Q: What does PBEsol give for the (001) surface of YNiAl3 (Pnma) (15.8 Å film)?
A: The surface energy γ is 1.8 J/m2.

Q: What does PET-MAD-S 1.6 (machine-learned potential) give for a (100)-oriented surface of Pd8As2P (C2/m) (13.5 Å slab)?
A: The surface energy γ is 1.1 J/m2.